Relaxed structures from a DFT study of these cases:
- bulk wurtzite Al0.67Sc0.33N; ordered alloy with zigzag chains of the rarer cation, stress-free
- bulk bcc Mo; stress-free
- a shorted capacitor of wurtzite Al0.67Sc0.33N (0001) between Mo(110) electrodes; 8 cation planes thick, ordered alloy with zigzag chains of the rarer cation, bcc Mo strained to fit the film, single domain

They can include metastable forms, forms that only their symmetry keeps from distorting, and reference structures, such as a clean host or a free molecule. Many lattices were held, and may come from another functional. Learned potentials proposed many of the starting structures, and made any amorphous part.

A periodic stack of film and electrode (42 Al, 9 Mg, 60 Mo, 72 N and 21 Sc atoms), relaxed in r2SCAN+rVV10 with its third lattice vector free:
204
Lattice="5.6364 0 0 -2.8182 14.7152 0 2.6166 -3.8567 31.8817" pbc="T T T"
Al -0.039 6.529 0.017
N 2.894 1.802 1.815
N 0.038 3.088 1.836
N 3.018 11.637 1.808
N 0.173 12.85 1.797
N 0.086 6.627 1.889
N 2.894 7.946 1.865
N 5.472 0.009 2.061
N 2.614 4.859 2.088
N -0.119 9.761 2.051
Sc 1.952 -0.053 2.25
Sc 1.996 9.799 2.266
Sc 4.702 4.883 2.366
Al -0.952 8.086 2.443
Al 1.919 13.016 2.442
Al 4.649 1.664 2.479
Al 1.817 3.191 2.474
Al 1.845 6.543 2.502
Al -0.881 11.452 2.453
N 4.584 1.764 4.346
N 1.756 3.076 4.344
N -1.024 7.99 4.328
N -0.997 11.559 4.316
N 1.819 12.895 4.316
N 1.787 6.649 4.38
N 2.06 9.784 4.442
N 2.04 -0.041 4.472
N 4.818 4.874 4.536
Sc 5.588 -0.026 4.796
Sc -0.021 9.769 4.783
Al 2.809 1.637 4.93
Al -0.013 3.201 4.947
Sc 2.736 4.861 4.862
Al -0.003 6.551 4.945
Al 2.837 8.117 4.919
Al 2.858 11.442 4.909
Al 0.033 13.002 4.907
N 2.894 1.75 6.815
N 0.079 3.107 6.821
N 0.071 6.651 6.831
N 2.899 8.026 6.806
N 2.915 11.538 6.789
N 0.091 12.888 6.784
N -0.125 9.776 6.947
N 5.492 -0.034 6.986
N 2.675 4.874 7.053
Sc 1.952 -0.054 7.299
Al 4.684 1.651 7.395
Al 1.851 3.186 7.425
Sc 4.766 4.877 7.361
Al 1.863 6.58 7.397
Al -0.954 8.129 7.397
Sc 1.929 9.788 7.366
Al -0.942 11.435 7.389
Al 1.869 12.982 7.372
N 1.779 12.867 9.243
N 4.619 1.765 9.275
N 1.769 3.087 9.312
N 1.79 6.684 9.273
N 4.606 8.039 9.279
N -1.034 11.532 9.276
N 2.039 -0.047 9.45
N 4.849 4.884 9.588
N 1.989 9.776 9.551
Sc 5.561 -0.065 9.717
Al 2.842 1.638 9.848
Sc 2.713 4.894 9.765
Al 0.011 3.166 9.945
Al 0.025 6.62 9.884
Al 2.837 8.1 9.915
Sc -0.093 9.791 9.921
Al 2.825 11.469 9.906
Al 0.017 12.976 9.88
N 2.942 1.757 11.706
N 5.467 -0.082 11.816
N 0.116 6.739 11.753
N 2.944 7.97 11.785
N 2.904 11.59 11.772
N 0.083 12.88 11.756
N 5.742 3.058 11.9
N 2.646 4.907 11.934
Sc 4.755 4.956 12.091
N -0.169 9.795 12.148
Sc 1.915 -0.023 12.178
Al 4.672 1.513 12.331
Al 1.966 3.19 12.316
Sc 1.999 9.782 12.27
Al 1.855 6.59 12.419
Al 1.847 13.014 12.41
Al 4.673 8.071 12.486
Al -0.996 11.522 12.452
Al 5.672 3.186 14.149
N 2.018 0.106 14.217
N 4.695 1.638 14.225
N 1.873 3.133 14.218
N 4.853 4.832 14.198
N 1.789 6.624 14.303
N 2.024 9.763 14.339
N -1.084 11.605 14.333
N 1.768 12.981 14.298
N 4.624 7.953 14.383
Sc -0.04 9.811 14.537
Sc 2.837 4.892 14.643
Al 2.746 -1.567 14.886
Sc 5.735 -0.085 14.908
Al 2.91 1.667 14.912
Al 0.004 6.426 14.987
Al 2.795 8.118 15.013
Al 2.722 11.45 14.998
N 2.348 -1.32 16.629
N 3.129 1.986 16.731
N -0.057 6.118 16.818
N 2.767 8.018 16.842
N 2.43 11.481 16.814
Mg 3.936 -1.974 17.687
Mg 2.193 0.343 17.682
Mg 4.697 4.582 17.702
Mg 4.02 12.213 17.747
Mg 1.969 3.169 17.812
Mg 1.645 6.639 17.789
Mg 4.5 7.609 17.759
Mg 2.266 9.727 17.758
Mg 4.753 1.459 17.878
N 5.778 3.128 18.826
N 2.873 4.756 18.863
N 3.822 -0.166 19.07
N -0.068 11.858 19.182
Mo 5.318 -0.941 20.334
Mo 6.332 1.458 20.327
Mo 4.338 3.727 20.303
Mo 2.418 -1.137 20.378
Mo 1.493 3.89 20.376
Mo 2.589 6.182 20.41
Mo 0.647 8.677 20.422
Mo 3.363 8.667 20.442
Mo 1.463 11.184 20.37
Mo 3.302 1.344 20.45
Mo 5.364 6.324 20.526
Mo 4.222 11.063 20.485
Mo 3.407 -2.308 22.58
Mo 6.2 -2.316 22.584
Mo 1.517 0.132 22.637
Mo 4.35 0.135 22.584
Mo 2.446 2.6 22.611
Mo 5.259 2.588 22.588
Mo 0.556 5.045 22.599
Mo 3.366 5.043 22.618
Mo 1.504 7.522 22.637
Mo 4.31 7.495 22.599
Mo -0.373 9.947 22.602
Mo 2.419 9.941 22.652
Mo 2.459 -1.081 24.832
Mo 5.261 -1.097 24.839
Mo 6.229 1.358 24.827
Mo 1.502 3.8 24.806
Mo 4.325 3.803 24.83
Mo 2.434 6.266 24.82
Mo 5.236 6.261 24.841
Mo 0.51 8.713 24.832
Mo 1.504 11.181 24.836
Mo 4.326 11.185 24.834
Mo 3.416 1.364 24.864
Mo 3.368 8.722 24.852
Mo 5.338 2.588 27.047
Mo 3.336 5.035 27.025
Mo 6.156 5.046 27.004
Mo 1.416 7.515 27
Mo 3.424 -2.318 27.109
Mo 6.222 -2.311 27.078
Mo 1.574 0.119 27.089
Mo 4.393 0.156 27.099
Mo 2.501 2.598 27.077
Mo 4.244 7.481 27.114
Mo 2.388 9.926 27.054
Mo 5.225 9.95 27.054
Mo 2.055 6.474 29.12
Mo 7.049 -3.446 29.154
Mo 6.49 1.31 29.223
Mo 4.46 3.733 29.192
Mo 3.338 8.71 29.249
Mo 2.68 -1.19 29.283
Mo 5.34 -1.046 29.326
Mo 3.411 1.417 29.297
Mo 1.53 3.99 29.321
Mo 1.477 10.975 29.299
Mo 4.878 6.034 29.399
Mo 0.324 8.712 29.377
N 7.024 -2.002 30.988
N 1.7 7.77 30.964
N 4.508 9.05 31.145
N 4.164 -0.866 31.15
N 4.323 2.778 31.183
N 1.598 4.122 31.384
N 1.699 1.059 31.52
N 4.741 5.953 31.628
Sc 8.173 -3.798 31.737
Sc 2.632 5.892 31.73
N 1.786 10.811 31.662
Al 5.325 -2.22 31.837
Sc 5.241 0.974 31.777
Al 5.545 7.616 31.847
Al 2.689 9.188 31.824
Al 2.447 -0.618 31.873
Al 5.448 4.211 31.861

A periodic stack of film and electrode (42 Al, 9 Mg, 60 Mo, 72 N and 21 Sc atoms), relaxed in r2SCAN+rVV10 with its third lattice vector free:
204
Lattice="5.6364 0 0 -2.8182 14.7152 0 0.9754 2.4383 31.4468" pbc="T T T"
Mg 5.579 0.047 0.109
Mg -0.31 9.696 0.053
N 2.971 1.733 1.815
N 0.16 3.087 1.832
N 2.926 8.007 1.833
N 2.933 11.607 1.783
N 0.12 12.93 1.832
N 0.115 6.686 1.867
N 2.704 4.886 2.067
N -0.175 9.791 2.133
N 2.738 14.702 2.152
Sc -0.824 4.874 2.341
Sc 1.946 9.812 2.282
Al 1.924 3.188 2.448
Al -0.951 11.5 2.449
Sc -0.804 14.693 2.45
Al 4.737 1.68 2.473
Al 1.891 6.575 2.465
Al -0.957 8.095 2.492
Al 1.894 13.01 2.458
N 1.831 3.094 4.334
N 1.813 6.669 4.348
N -1.022 11.603 4.335
N 1.803 12.908 4.343
N 4.637 1.777 4.351
N -1.017 7.994 4.365
N 4.88 4.878 4.518
N 2.046 9.797 4.492
N -0.754 14.706 4.591
Sc 2.788 4.889 4.818
Sc -0.05 9.798 4.775
Sc 2.769 14.694 4.825
Al 0.055 3.208 4.937
Al 0.036 6.56 4.936
Al 2.84 8.121 4.93
Al 2.844 11.466 4.93
Al 2.871 1.679 4.965
Al 0.037 13.008 4.955
N 2.943 1.779 6.839
N 0.127 3.105 6.821
N 0.103 6.661 6.819
N 2.914 8.02 6.817
N 2.922 11.569 6.815
N 0.109 12.909 6.83
N 2.7 4.891 7
N -0.13 9.791 6.992
N 2.694 14.698 7.01
Sc 4.785 4.882 7.317
Sc 1.95 9.793 7.313
Sc -0.848 14.703 7.295
Al 4.721 1.667 7.421
Al 1.898 3.217 7.424
Al 1.884 6.566 7.402
Al -0.937 8.112 7.393
Al -0.935 11.465 7.404
Al 1.889 13.017 7.409
N 4.645 1.768 9.307
N 1.822 3.116 9.308
N 1.808 6.663 9.285
N -1.011 8.005 9.285
N -1.01 11.575 9.291
N 1.812 12.919 9.289
N 4.864 4.883 9.491
N 2.035 9.79 9.504
N -0.766 14.707 9.479
Sc 2.781 4.896 9.807
Sc -0.061 9.788 9.786
Sc 2.785 14.696 9.785
Al 2.862 1.667 9.89
Al 0.044 3.213 9.902
Al 0.033 6.563 9.882
Al 2.847 8.1 9.877
Al 2.847 11.479 9.878
Al 0.033 13.023 9.874
N 2.94 1.766 11.779
N 0.123 3.115 11.788
N 0.111 6.658 11.765
N 2.921 7.99 11.759
N 2.921 11.587 11.757
N 0.109 12.928 11.758
N 2.706 4.893 11.991
N -0.141 9.788 11.976
N 2.711 14.697 11.967
Sc 1.973 9.788 12.217
Sc 4.79 4.889 12.302
Al -0.941 11.491 12.343
Sc -0.843 14.705 12.282
Al 4.724 1.662 12.364
Al 1.904 3.211 12.378
Al 1.878 6.566 12.383
Al -0.943 8.088 12.353
Al 1.884 13.024 12.357
N 4.662 1.753 14.243
N 4.608 7.973 14.231
N -1.026 11.603 14.218
N 1.795 12.923 14.239
N 1.839 3.113 14.262
N 1.784 6.67 14.274
N 2.056 9.784 14.378
N 4.865 4.88 14.507
N -0.76 14.717 14.493
Sc -0.052 9.787 14.623
Sc 2.766 4.903 14.783
Al 2.842 8.116 14.831
Al 2.834 11.465 14.803
Al 0.024 13.009 14.848
Sc 2.78 14.683 14.764
Al 2.896 1.682 14.852
Al 5.694 3.192 14.854
Al 0.014 6.578 14.894
N 3.031 1.799 16.739
N 5.801 3.063 16.721
N 2.908 8.017 16.727
N -0.154 9.784 16.717
N 2.894 11.562 16.68
N 0.094 12.884 16.742
N 0.072 6.704 16.808
N 2.639 4.907 16.97
N 2.729 14.66 16.959
Sc 1.906 9.8 17.216
Sc -0.803 14.715 17.212
Al 1.933 3.195 17.336
Sc 4.782 4.847 17.285
Al 4.681 8.203 17.336
Al -0.959 11.389 17.261
Al 1.881 13.003 17.349
Al 4.805 1.628 17.383
Al 1.863 6.596 17.358
Mo 2.127 4.87 19.633
Mo 2.903 14.665 19.659
Mo 0.198 7.252 19.838
Mo 3.846 2.443 19.913
Mo 1.027 2.463 19.869
Mo 3.038 7.411 19.87
Mo 3.983 9.848 19.893
Mo -0.747 12.272 19.915
Mo 1.081 9.781 19.997
Mo 2.071 12.171 19.969
Mo 0.145 14.696 19.997
Mo 4.889 4.848 20.056
Mo 3.885 6.101 22.042
Mo -0.838 15.892 22.035
Mo 2.05 15.921 22.049
Mo 2.942 3.644 22.06
Mo 5.826 3.659 22.063
Mo 1.142 6.11 22.054
Mo 4.88 8.534 22.089
Mo 2.075 8.559 22.051
Mo 0.167 11.002 22.105
Mo 3.026 10.993 22.11
Mo 1.133 13.468 22.071
Mo 3.917 13.466 22.07
Mo 3.906 2.43 24.242
Mo 1.098 2.423 24.308
Mo 2.028 4.879 24.31
Mo 4.85 4.874 24.307
Mo 0.174 7.32 24.251
Mo 2.995 7.324 24.321
Mo 1.13 9.774 24.321
Mo 3.949 9.774 24.339
Mo -0.753 12.24 24.319
Mo 2.057 12.226 24.287
Mo 0.182 14.697 24.282
Mo 2.962 14.676 24.283
Mo -0.781 15.939 26.45
Mo 5.747 3.625 26.531
Mo 1.093 6.092 26.543
Mo 3.934 6.118 26.507
Mo 2.03 8.537 26.527
Mo 4.889 8.553 26.549
Mo 1.088 13.447 26.528
Mo 3.928 13.433 26.456
Mo 2.054 15.933 26.497
Mo 2.958 3.639 26.566
Mo 0.243 11.033 26.551
Mo 3.039 11.021 26.567
Mo 2.953 14.758 28.54
Mo 0.066 14.66 28.607
Mo 1.946 4.892 28.656
Mo 4.776 4.866 28.742
Mo 2.931 7.325 28.717
Mo 4.036 9.722 28.679
Mo 1.246 9.825 28.733
Mo -0.654 12.177 28.798
Mo 3.833 2.312 28.857
Mo 1.188 2.419 28.908
Mo 0.136 7.325 28.985
Mo 2.328 12.31 29.01
N 6.053 4.059 30.174
N 3.132 5.718 30.204
N 2.738 8.928 30.203
N -0.183 10.559 30.194
N 2.741 15.891 30.248
N -0.027 13.66 30.321
N -0.094 17.053 30.555
N 0.062 7.315 30.863
N 2.611 12.244 30.923
Mg 3.708 13.986 31.201
Mg 3.834 4.054 31.257
Mg 1.168 5.647 31.27
Mg 0.935 9.062 31.327
Mg 3.647 10.527 31.283
Mg 0.96 15.369 31.267
Mg 3.746 7.357 31.425
